First-principles data

transition-state theory on ωB97M-V//r2SCAN+rVV10 predicts that the reaction HfCl4 → HfCl3* + Cl* at a full inhibitor layer of 2,2,6,6-tetramethyl-3,5-heptanedione (enol) (bound by Hthd + OH* → C11H19O2* + H2O; 1.7 per nm²) on amorphous HfO2 with 6.7 OH per nm² (1.19 nm² cell, gas at 10 Pa) (remark: not checked against measurements; from a constrained structure, not a true saddle; in the adsorbed product the ligand only bridges to the surface; one patch of a glass that a learned potential made; the product can fall back, so it assumes a further step that takes 1 s; the top may be a constrained point on the way into the layer; with estimated vibrations) has a log10 of the net rate per site in s⁻¹ at 150 °C, ignoring competing reactions of -8.5, a log10 of the net rate per site in s⁻¹ at 250 °C, ignoring competing reactions of -7.1 and a log10 of the net rate per site in s⁻¹ at 350 °C, ignoring competing reactions of -7.4.
B3LYP-D4/C-PCM gives the aqueous oxidation of the Si-Si bond of SiHF-Si on an edge of a ten-atom cage cut from silicon and capped with H, as on a (100) face (a cluster model of silicon) by peracetic acid (3 further explicit waters, etchant at 1 mol/L, multistep oxidation) (remark: this method missed its lab check; a structure keeps a stray imaginary mode) a free-energy increase ΔG at 25 °C between the two states identified by ωB97M-V as setting the barrier of 59.4 kJ mol⁻¹.
RPBE on r2SCAN geometries gives Al on Ti's site in amorphous Ti47N33O20 (mean over sites) (remark: not checked against measurements; a learned potential made the glass; sites were chosen for an easy hop of the host's atom) an E<sub>m</sub> (hop into adjacent Ti vacancy) of 0.42 eV.
DFT-HSE06 predicts that an interstitial F atom in a stack of amorphous SiO<sub>2</sub> between two Mo(110) electrodes, with 1.8 excess O atoms per nm² (1.7 Å from the electrode's outer plane at interface 1, 8.9×10¹³ per cm²) (remark: one site in one model; includes a wider rearrangement of the stack; only its sign was checked against measurements) has a change in n-type Schottky barrier height, ΔSBH_n (positive with rising EWF) of 0.03 eV.
optB88-vdW//rev-vdW-DF2 predicts that the reaction cyclo[CCCH2CH2CCHCH2CH]* → cyclo[CCCH2CHCCHCH2CH]* + H* on Ir(111) (remark: the same calculation in rev-vdW-DF2 missed its lab check) has a transition-state energy relative to the adsorbed reactant of 0.80 eV.
LAK on r2SCAN geometries predicts that an In atom (bonded to 5 O; to 6 O without the defect; 3.09 Å from the defect) at interstitial H (charge +1; as a hydroxyl; nearest metals In at 2.5 Å, In at 2.8 Å, In at 2.9 Å, In at 3.1 Å and In at 3.1 Å) in amorphous InGaZnO_x (In/Ga/Zn molar ratio 3/1/1) (remark: such values missed their lab check, which had only other elements; a learned potential made the glass) has a QCC C_Q for In-115 of 121 MHz.
B2GP-PLYP-D3(BJ)//ωB97X-D3(BJ) predicts that the gas-phase dissociative ionization e⁻ + Ni(CO)(CNMe) → Ni(CO)⁺ + CNMe + 2 e⁻ (CNMe: methyl isocyanide) (remark: not checked against measurements) has a thermodynamic threshold (T = 0 K) of 10.94 eV.
ωB97X-D3(BJ) predicts that gaseous AsH2(SH) (name: (sulfanyl)arsine) has an arsenic–hydrogen distance (centre to ligand) of 1.517 Å, a R_As–S of 2.230 Å, an angle between two As–H bonds of 93 degrees and an angle between the As–H and As–S bonds of 96 degrees.
HSE06 ΔSCF on r2SCAN+rVV10 geometries predicts that a Mg atom (bonded to 5 O of the surface) of the adsorbed product of the step O-H* + O-Mg(C5H5)* → (O)2Mg* + CpH (earlier: MgCp2 binds at O-H and loses Cp as CpH) on OH-terminated amorphous InGaZnO<sub>4</sub> (6.9 OH nm⁻²) (coverage 0.86 per nm²) (remark: its lab check passed, but had no case like this; one small patch, and a learned potential made the glass; the surface is metastable, as it has a lower form; its calibration, in a metal, may not carry over; the product may have lower forms) has a Mg 2p3/2 core-electron binding energy (CEBE) from the adsorbate-free substrate's vacuum level on a scale anchored to one measured line of 55.33 eV.
rev-vdW-DF2 gives a single W adatom on bare wurtzite ZnO(10-10) (unreacted with the surface) (remark: the same calculation in r2SCAN+rVV10 missed its lab check; rests on an intact structure that is metastable against reacting with the surface) an E<sub>b</sub> = E<sub>slab</sub> + E<sub>atom</sub> − E<sub>slab</sub>+atom of 2.98 eV.
DFT-r2SCAN gives interstitial carbon in NiSi<sub>2</sub> (nickel disilicide) (space group Fm-3m, #225) (remark: the real crystal may never be dilute in its defects) a relaxation volume in a 192-site supercell of 11.2 Å3, a shortest defect–Si distance of 1.78 Å and a Q<sub>Bader</sub>(C), defect atom of -2.50 e.
rev-vdW-DF2 gives the surface reaction CH<sub>2</sub>CCH* + O* ⟶ CHCCH* + OH* on the Mo(110) slab (remark: this method missed its lab check) an E<sub>TS</sub> − E<sub>IS</sub>, with the reactants adsorbed separately as the initial state of 1.54 eV.
harmonic transition-state theory on rev-vdW-DF2 gives the surface reaction CH<sub>3</sub>N(CH<sub>3</sub>)CH<sub>2</sub>CN(CH<sub>3</sub>)CH<sub>3</sub>* + O* ⟶ CH<sub>3</sub>N(CH<sub>2</sub>)CH<sub>2</sub>CN(CH<sub>3</sub>)CH<sub>3</sub>* + OH* on the Ni(111) slab (remark: this method missed its lab check on barriers; close to its periodic image, so may depend on the cell's size) a log10 of the site-normalized forward rate constant in s⁻¹ at unit coverages, 200 °C of -0.2, a log10 of the site-normalized forward rate constant in s⁻¹ at unit coverages, 300 °C of 2.1, a log10 of the site-normalized forward rate constant in s⁻¹ at unit coverages, 400 °C of 3.7 and a base-10 logarithm of the per-site reverse rate constant in s⁻¹ at 300 °C and unit coverages of 2.6.
BEEF-vdW on rescaled rev-vdW-DF2 geometries predicts that W substituting for one Al atom in the first atomic layer of Al-terminated γ-TiAl(110) (indices of the four-atom cell) (remark: the same calculation in rev-vdW-DF2 missed its lab check on pure metals) has a ΔE<sub>sub</sub> (W from W(s), Al to Al(s)) of 1.99 eV and a solute segregation energy (zero at the corresponding site 5.5 Å deep, negative where this site is more stable) of 1.03 eV.
r2SCAN+rVV10 gives a t-Hf<sub>0.5</sub>Zr<sub>0.5</sub>O<sub>2</sub> (100) slab in vacuum (P42/nmc, 8 cation layers) (indexed on a 3.6 × 3.6 × 5.2 Å cell, Hf and Zr in alternate planes, with 3 H2O taken up on each face per 37 Å² cell) (remark: not checked against measurements; it may have no barrier to the lower form; only metastable) a distance between cation planes 1 and 2, counting inward from the surface (average of top and bottom faces) of 1.501 Å, a distance between cation planes 2 and 3, counting inward from the surface (average of top and bottom faces) of 1.998 Å, a distance between cation planes 3 and 4, counting inward from the surface (average of top and bottom faces) of 1.683 Å and a distance between cation planes 4 and 5, counting inward from the surface (average of top and bottom faces) of 1.883 Å.
DFT-r2SCAN gives an O atom (bonded to 4 In at 2.07 to 2.33 Å) in amorphous InGaZnO_x (In/Ga/Zn molar ratio 2/1/1) (defect-free, quenched sample 6) (remark: such values missed their lab check; a learned potential made the glass; the sign means little, as η is near 1) a ¹⁷O NMR quadrupolar coupling parameter C_Q of -2.55 MHz and an EFG tensor asymmetry of 0.97.
transition-state theory on HSE06-D3(BJ)//r2SCAN+rVV10 gives the reaction C2H5O* + H2 → EtOH + H* at a full inhibitor layer of ethanol (bound by EtOH + OH* → C2H5O* + H2O; 4.1 per nm²) on amorphous TiO<sub>2</sub> surface with an OH density of 4.1 nm⁻² (1.46 nm² cell, gas at 10 Pa) (remark: r2SCAN+rVV10 missed its lab check on layers' densities and losses; one patch of a glass that a learned potential made) an Arrhenius activation energy E<sub>a</sub> with the adsorbed state as initial state, T = 250 °C of 1.32 eV, a common logarithm of the forward reaction rate coefficient (per second, from the adsorbed state) at 250 °C of -2.7, a log10 of the back-reaction rate constant in s⁻¹ at 250 °C of 10.9 and a log10 of the reactive uptake coefficient at 250 °C of -15.2.
rev-vdW-DF2 predicts that the dissociation of adsorbed SiH<sub>3</sub>Cl into adsorbed SiH<sub>2</sub>Cl and H on Si/Ti-terminated C54 TiSi<sub>2</sub>(131) (a < b < c setting) (remark: it probably has a faster way to split) has a Si-H separation at the saddle point for the dissociating bond of 1.91 Å, an imaginary frequency of the transition state (magnitude, rigid slab) of 209 cm⁻¹, a Bader charge on the adsorbate in the transition state (net) of -0.84 e and a ZPVE correction to the forward barrier height of -0.07 eV.
r2SCAN+rVV10 in VASP gives NH3 adsorbed on bare Cu(100) (coverage 0.99 per nm², intact) (remark: this method missed its lab check) an adsorption energy (negative if bound) of -0.89 eV.
DFT-r2SCAN gives O-doped wurtzite AlN with O on 6.25% of anion sites and charge-compensating vacancies on 2.08% of cation sites ((0001) film at 0% biaxial strain, Al47N45O3 cell, single domain) (remark: not checked against measurements) an elastic tensor component C<sub>11</sub> of 389 GPa, an elastic tensor component C<sub>12</sub> of 132 GPa, an elastic tensor component C<sub>13</sub> of 103 GPa, an elastic tensor component C<sub>33</sub> of 365 GPa and an elastic tensor component C<sub>44</sub> of 118 GPa.
LAK on r2SCAN geometries gives an O atom (bonded to 4 In; to 3 In without the defect; 3.09 Å from the defect) at interstitial H (charge +1; as a hydroxyl; nearest metals In at 2.6 Å, In at 2.6 Å, In at 2.7 Å, In at 3.2 Å and In at 3.5 Å) in amorphous InGaZnO_x (In/Ga/Zn molar ratio 4/1/1) (remark: such values missed their lab check; a learned potential made the glass; the structure isn't a minimum in HSE06) a ¹⁷O NMR quadrupolar coupling parameter C_Q of 2.81 MHz.
PBEsol + Boltzmann transport with a constant mean free path gives LaRuGe (lanthanum ruthenium germanide) (space group P4/nmm, #129) (r2SCAN structure) (remark: the same calculation in r2SCAN missed its lab check; a component's sign depends on the scattering that is assumed) a 295 K ordinary Hall coeff. (low field, B along a, − for electrons, + for holes) of 0.857 ×10⁻¹⁰ m³/C, a low-field ordinary Hall coefficient R<sub>H</sub> at 295 K for B ∥ c of 3.96 ×10⁻¹⁰ m³/C and an ordinary Hall coefficient R<sub>0</sub> in the weak-field limit at 295 K, averaged over directions (negative for electron-like carriers) of 1.89 ×10⁻¹⁰ m³/C.
PBE0-D3(BJ)//ωB97X-D3(BJ) predicts that the gas-phase ion-pair formation e⁻ + Rh(C5Me5)(CO)2 → Rh(C5Me5)(CO)⁻ + CO⁺ + e⁻ (remark: not checked against measurements) has a thermodynamic threshold (T = 0 K) of 15.15 eV.
DFT-r2SCAN gives a complex of a substitutional arsenic impurity and a substitutional carbon impurity in Si (silicon) (charge -1, C3v symmetry, atom: the defect's C, with 3 Si as neighbours) a largest eigenvalue of the on-site force-constant matrix (all other atoms held fixed) of 22.9 eV/Å², an on-site force constant along the intermediate principal axis (all other atoms fixed) of 21.9 eV/Å² and a lowest eigenvalue of the single-atom Hessian (all other atoms frozen) of 4.10 eV/Å².